Simulation summary

Formula & Symmetry & Case & Method & Remark & Result \\
\hline
SnF$_4$(001) facet & - & reaction Sn* + en(g) → Sn(en)* (en = ethylenediamine) at a top Sn atom (originally bonded to 6 F), 1.65 nm² cell & RPBE//r²SCAN+rVV10 & not checked against measurements & reaction energy of ligand uptake -1.71 eV \\
the reaction SiFI* → SiI* + F* on Co/Si-terminated CoSi2(110) & - & - & RPBE//rev-vdW-DF2 & not checked against measurements & Δ$_r$E for separately adsorbed species -0.26 eV \\
third transition state in the aqueous cleavage of the B-N bond of B(NH2)2-NHB(NH2)2 (a cluster model of boron nitride) by acid hydrolysis with H3O⁺ & - & 3 further explicit waters, etchant at 1 mol/L, associative path; at this point: H transfer & B3LYP-D4/C-PCM & - & length of the B–N bond to the leaving group 1.519 Å; imaginary-mode frequency ν$_i$ (magnitude) 1003 cm-1 \\
amorphous indium zinc oxide with an atomic In:Zn ratio of 5:1 & - & O atom (bonded to 4 In at 2.10 to 2.33 Å), defect-free, quenched sample 4 & LAK on r²SCAN geometries & such values missed their lab check; a learned potential made the glass & ¹⁷O quadrupole coupling constant (C_Q) 1.55 MHz \\
diamond cubic Si & Fd$\bar{3}$m & defect pair of a substitutional bismuth atom and a silicon interstitial, in its lowest form at each charge & DFT-HSE06 & - & acceptor ionization energy (0/-) 0.88 eV; pressure coefficient of ε(0/-1) − E$_V$ -13 meV/GPa; pressure coefficient of the (0/-1) transition level relative to the conduction band, as depth below the CBM -4 meV/GPa \\
O vacancy complexed with NH near the o-Hf$_{0.5}$Zr$_{0.5}$O$_2$(100)/a-Al$_2$O$_3$ heterointerface & - & 0.0 Å into the amorphous Al2O3 from interface 1 & HISS & one site in one model; shallow levels aren't counted; the passivant doesn't stay bonded at the defect; a more oxidized form may be more stable & preferred charge state with E$_F$ at the top of the valence band of orthorhombic Hf$_{0.5}$Zr$_{0.5}$O$_2$ 4 e; favored charge state at E$_F$ = E$_C$ of orthorhombic Hf$_{0.5}$Zr$_{0.5}$O$_2$ 0.00 e \\
a-In–Ga–Zn–O with cation ratio In:Ga:Zn = 5:1:3 & - & nearest metal to an H on metal at an O vacancy holding one H (charge -1; with two electrons trapped on metals) & DFT-r2SCAN & such values missed their lab check; a learned potential made the glass; most sites may ionize in a larger cell; most sites are probably less stable than at charge +1 & average magnitude of C_Q(⁶⁷Zn) over 10 such Zn sites 14.9 MHz; lowest absolute value of C_Q(⁶⁷Zn) across 10 Zn-occupied sites 9.1 MHz; largest absolute ⁶⁷Zn NQCC (C_Q) of 10 sites with Zn in that position 20.8 MHz; 1σ scatter of absolute ⁶⁷Zn C_Q values over 10 sites occupied by Zn 4.3 MHz; size of the quadrupole coupling C_Q of ⁶⁷Zn, mean over the 7 sites where it's bonded to 3 O and 1 H 15.8 MHz; size of the quadrupole coupling C_Q of ⁶⁷Zn, mean over the 3 sites where it's bonded to 4 O and 1 H 12.6 MHz \\
the gas-phase reaction Mo(MeCp)(CO)(NO) + Si(OH)(OSiH3)3 → MoH(OSi(OSiH3)3)(MeCp)(CO)(NO) & - & second reactant: a molecular model of a lone silanol; surface modeled: silica & PBE0-D3(BJ)//ωB97X-D3(BJ) & not checked against measurements & H(TS) − H(separated reactants) at 298 K on the singlet (S = 0) surface -44.4 kJ mol⁻¹ \\
N replacing O near the interface of a SiO$_2$ overlayer on Si$_3$N$_4$ & - & 0.3 Å into the amorphous SiO2 from interface 2, at a site bonded to 2 Si, Fermi level at the VBM of amorphous Si3N4, against N2 molecules and O2 molecules & DFT-HSE06 & one site in one model; not checked against measurements & ΔE$_f$, charge state +1 6.45 eV; ΔE$_f$, charge state 0 5.33 eV; ΔE$_f$, charge state -1 5.77 eV \\
Ru & P6$_3$/mmc & randomly placed Co atoms on Ru sites, 3.1 per 100 lattice sites, begun with parallel moments & r²SCAN on PBEsol geometries & this functional tends to overestimate metals' moments & electronic density of states at the Fermi energy, N(E$_F$) 0.84 states/(eV atom) \\
diamond-cubic Ge & Fd-3m & Bi on Ge's site next to P on Ge's site, at the measured lattice, charge +1, spin 1/2, about Cs symmetry, nucleus: Bi with 3 Ge at 2.70 Å and 1 P at 2.76 Å, part of the defect, 2.76 Å from the atom with the most spin & DFT-HSE06 & this charge is never the stable one; the isotropic part lacks core polarization & ²⁰⁹Bi isotropic hyperfine coupling constant A$_{iso}$ 7417 MHz; b for ²⁰⁹Bi (A∥ = a + 2b) 99.4 MHz \\
ordered Ga$_{0.125}$Al$_{0.875}$N & Cm & gallium-site platinum, an ordered alloy & DD-RSH-CAM & - & emission linewidth at 300 K for hole capture by the -1 charge state 0.53 eV \\
clean α-Al$_2$O$_3$(1$\bar{1}$02) slab & - & surface Al atom (bonded to 5 O, and to O of the adsorbate; 0.2 Å below the adsorbate-free surface's top heavy atom) beside intact adsorbed EtOH, coverage 0.82 per nm² & r²SCAN+rVV10 & - & shortest Al-O bond distance 1.78 Å; largest bond length d(Al–O) 2.07 Å; d(Al–O_ads) 1.91 Å \\
amorphous indium zinc oxide with an atomic In:Zn ratio of 2:1 & - & O atom (bonded to 3 In and 1 Zn; 3.54 Å from the defect) at interstitial H (charge +1; as a hydroxyl; nearest metals In at 2.6 Å, In at 2.7 Å, In at 2.7 Å, Zn at 2.8 Å and In at 2.9 Å) & DFT-r2SCAN & not checked against measurements; a learned potential made the glass; includes a lasting rearrangement of the glass; without the cell's charged background, about 0.2 eV higher per unit of positive charge; with the core hole its sign may differ & initial-state O 1s core-level binding energy shift relative to the O average in the defect-free film 0.30 eV; change in the atom's initial-state O 1s binding energy on introducing the defect 0.04 eV \\
low quartz (SiO$_2$) & - & defect pair of silicon-site zirconium and an oxygen interstitial, in its lowest form at each charge & DD-r²SCAN & depends on the cell's size; not checked against measurements & relaxation volume ΔV$_{rel}$ of the -2 charge state, Fermi energy at the valence band edge 40.6 Å3; charge-state -2 relaxation volume, Fermi level pinned to the conduction band edge -0.7 Å3; linear strain dependence of the formation energy under in-plane biaxial tension on (001), defect charge -2, Fermi level pinned at the valence band edge -172 meV/%; minimum ∂E$_{form}$/∂ε over orientations, uniaxial tension along [100] with lateral relaxation, charge state -2, Fermi level at E$_v$ -160 meV/%; strain coefficient of the formation energy (tension positive) for uniaxial loading along [100] with free lateral relaxation, most positive over orientations, charge -2, Fermi level at E$_V$ 25 meV/% \\
beta-Ga2O3 & C2/m & C on O's site next to Ge on Ga's site, charge 0, spin 1/2, on the Ga site with 4 O at a mean 1.84 Å and the O site with 3 Ga at a mean 1.87 Å, about C1 symmetry, nucleus: O with 1 Ge at 1.79 Å and 2 Ga at 1.98 to 2.03 Å, 2.97 Å from the atom with the most spin & DFT-HSE06 & - & Fermi contact hyperfine coupling a$_{iso}$ of ¹⁷O -8.06 MHz; axial component of the ¹⁷O hyperfine tensor, (A∥ − A$_{iso}$)/2 -3.30 MHz; spin density integrated over the atom's Voronoi cell 0.018 electrons; site-projected net spin of s character (PAW sphere) 0.001 electrons; spin-up minus spin-down p occupation in the atom's PAW sphere 0.014 electrons \\
adsorbate-free Ir(111) & - & surface Ir atom (bonded to 9 Ir, and to Cl and W of the adsorbate; 0.1 Å above the adsorbate-free surface's top heavy atom) beside intact adsorbed WOCl4, coverage 0.98 per nm² & RPBE ΔSCF on r²SCAN+rVV10 geometries & its lab check passed, but had no case like this; partly dissociated, with a bond stretched by over 18%; at best metastable, as a reacted form is lower & Ir 4f7/2 core-level binding energy relative to E$_F$ (calibrated against one experimental peak) 60.58 eV; iridium 4f7/2 core-electron binding energy shift (ΔCEBE) from the same level in the substrate -0.22 eV \\
(100)-oriented Si$_{0.5}$Ge$_{0.5}$ in the 2×1 dimer reconstruction with one chemisorbed Cl at every dimer atom & - & O atom (bonded to 2 Si of the surface; O-surface Si 1.62 to 1.63 Å) of reacted O3 (split into 2 × O (on Si) and O (on Ge and Si)), coverage 0.82 per nm² & r²SCAN ΔSCF on r²SCAN+rVV10 geometries & one random arrangement of the alloy; other products may be lower & E$_B$(O 1s) (adsorbate-free surface E$_{vac}$ = 0, calibrated to one experimental line) 537.13 eV \\
gaseous GeH2(NMe2)2 & - & name: bis(dimethylamino)germane & G0W0@ωB97X-D3(BJ)//ωB97X-D3(BJ) & - & E$_B$ of occupied level 7 (numbered from the HOMO, degenerate levels grouped) 13.8 eV; E$_B$ of occupied level 8 (numbered from the HOMO, degenerate levels grouped) 14.7 eV; E$_B$ of occupied level 9 (numbered from the HOMO, degenerate levels grouped) 15.1 eV; E$_B$ of occupied level 10 (numbered from the HOMO, degenerate levels grouped) 15.5 eV; E$_B$ of occupied level 11 (numbered from the HOMO, degenerate levels grouped) 15.8 eV; E$_B$ of occupied level 12 (numbered from the HOMO, degenerate levels grouped) 17.8 eV \\
amorphous In2O3 & - & H atom (neighbours In at 1.87 Å (which has 5 O), In at 2.08 Å (3 O), In at 2.38 Å (5 O); nearest O at 2.48 and 2.66 Å) at an O vacancy holding one H (charge -1; as H on metal; the missing O was bonded to 3 In; nearest metals In at 1.7 Å, In at 1.9 Å, In at 2.2 Å, In at 3.3 Å and In at 3.7 Å) & DFT-r2SCAN & such values missed their lab check, which had only other elements; a learned potential made the glass; the structure isn't a minimum in HSE06; it may ionize in a larger cell; metals trap two of the electrons, and in HSE06 such forms are almost never as stable as charge +1 & quadrupolar coupling C_Q(²H) 0.039 MHz; quadrupolar asymmetry parameter η$_Q$ 0.47 \\
ZnTe & F-43m & Bi on Te's site & r²SCAN+rVV10 with HSE06 band edges & this method missed its lab check & highest stable defect charge state 1 e; lowest thermodynamically stable charge state -1 e \\
bare Mo(110) & - & band of the antisymmetric Mo-O stretch of O bonded to three Mo (the higher in wavenumber of 2 such; one mode per cell) at the reacting site after the step OMe* → O* + CH3* (earlier: OMe is adsorbed alone), 1.1 nm² cell & r²SCAN+rVV10 & such values missed their lab check in r2SCAN+rVV10; the product may have lower forms & vibrational frequency in the harmonic approximation 417 cm-1; harmonic band position after H → D exchange 417 cm-1 \\
near-interface O vacancy in HfSiO$_4$/Si(001) & - & 2.7 Å into the amorphous HfSiO4 from interface 1, the upper (001) face of Si against HfSiO4, total charge 0, reaction: the O vacancy + H2 → 2 H on its cations & RPBE + transition-state theory with a kT/h prefactor & one path at one site in one model; the end differs between HSE06 and r2SCAN; not checked against measurements & log10 of the ZPE-corrected reverse rate constant in s⁻¹ at 125 °C 1.7; log10 of the ZPE-corrected reverse rate constant in s⁻¹ at 400 °C 6.5 \\
BAs (F-43m) with Si on 1.56% of the As sites (5.7×10²⁰ cm⁻³) & - & periodic array of neutral dopants, at the undoped r2SCAN lattice, no spin-orbit coupling & TASK on r²SCAN geometries & the same calculation in HSE06 missed its lab check & computed Δ(E$_C$ − E$_V$) of the pristine host with the same density p of jellium-compensated holes 0.010 eV; hole optical effective mass (undoped host, same hole concentration, jellium background) 0.292 m_0; unscreened plasma energy of the undoped host at the same hole concentration with a jellium background 1.64 eV \\
gaseous PdCl2(cod) & - & name: dichloro(1,5-cyclooctadiene)palladium & G0W0@ωB97X-D3(BJ)//ωB97X-D3(BJ) & not checked against measurements & E$_B$ of occupied level 13 (numbered from the HOMO, degenerate levels grouped) 13.7 eV; E$_B$ of occupied level 14 (numbered from the HOMO, degenerate levels grouped) 14.1 eV; E$_B$ of occupied level 15 (numbered from the HOMO, degenerate levels grouped) 15.2 eV; E$_B$ of occupied level 16 (numbered from the HOMO, degenerate levels grouped) 15.5 eV; E$_B$ of occupied level 17 (numbered from the HOMO, degenerate levels grouped) 15.9 eV; E$_B$ of occupied level 18 (numbered from the HOMO, degenerate levels grouped) 16.6 eV \\
amorphous indium zinc oxide with an atomic In:Zn ratio of 1:5 & - & Zn atom (with a share of the trapped electrons; neighbours O at 2.01, 2.01 and 2.04 Å; nearest metal Zn at 2.60 Å; 1.99 Å from the defect) at an O vacancy (charge 0; the missing O was bonded to 1 In and 3 Zn; nearest metals Zn at 1.7 Å, Zn at 1.9 Å, Zn at 2.0 Å, In at 2.6 Å and Zn at 3.1 Å) & LAK on r²SCAN geometries & such values missed their lab check; a learned potential made the glass; it may ionize in a larger cell & ⁶⁷Zn quadrupolar coupling constant C_Q 12.5 MHz; quadrupolar asymmetry parameter η$_Q$ 0.33 \\
the reaction CCHCHCHC* → CCHCHCC* + H* on Al/Ir-terminated IrAl(110) precovered with 15.6 Al per nm² & - & 1.02 nm² cell & rev-vdW-DF2 & this method missed its lab check on clean surfaces' barriers; the surface itself rearranges & forward activation barrier from the adsorbed reactant 1.98 eV; reverse barrier referenced to the products adsorbed separately 1.23 eV; E$_{TS}$(covered) − E$_{TS}$(clean), both relative to the gas phase 0.27 eV \\
amorphous Ga-Zn oxide (Ga:Zn = 5:1) & - & O atom (bonded to 1 Ga and 2 Zn; 3.30 Å from the defect) at an O vacancy holding two H (charge +2; as one H on metal and a hydroxyl; the missing O was bonded to 2 Ga and 1 Zn; nearest metals Ga at 1.8 Å, Ga at 2.1 Å, Zn at 2.5 Å, Ga at 2.9 Å and Ga at 3.1 Å) & DFT-r2SCAN & such values missed their lab check; a learned potential made the glass & ¹⁷O quadrupole coupling constant (C_Q) 4.87 MHz; quadrupolar asymmetry parameter η$_Q$ 0.54 \\
low-density amorphous InGaZnO$_4$ (5.53 g/cm³) & - & Zn atom (bonded to 4 O; 3.58 Å from the defect) at two interstitial H from a split H2 (charge 0; as one H on metal and a hydroxyl; the metals nearest to either H are Zn at 1.7 Å, Zn at 1.7 Å, Zn at 2.3 Å, Ga at 2.4 Å and Ga at 2.6 Å) & DFT-r2SCAN & not checked against measurements; a learned potential made the glass; with the core hole its sign may differ & initial-state Zn 1s core-level binding energy shift relative to the Zn average in the defect-free film -0.19 eV; change in the atom's initial-state Zn 1s binding energy on introducing the defect 0.22 eV \\
Mo at the Σ3 (112)[1-10] symmetric tilt grain boundary (coherent twin) in bcc W & - & substituting for W, 8.13 solute atoms per nm² & PBEsol with spin–orbit coupling + Landauer transport & the same calculation in r2SCAN missed its lab check on pure metals' clean boundaries; the functionals differ widely on the added resistance; may not be converged & RA_doped − RA_clean -0.030 fΩ m²; areal resistance 1.16 fΩ m²; mean reflection coefficient for electrons 47.5 %; G/A (Landauer) 0.4103 ×10¹⁵ S/m² \\
NiSi & Pnma & P on Si's site near Si on Ni's site & RPBE + defect scattering theory & not checked against measurements & Δρ$_0$,avg/c in the dilute limit 24.8 μΩ cm per at.% \\
scission of CH$_3$NH* into CH$_3$* and NH* on Al-terminated ZrAl$_3$ (110) in the D0₂₃ (ZrAl3-type) structure & - & - & RPBE//rev-vdW-DF2 & - & forward activation barrier from the adsorbed reactant 2.16 eV \\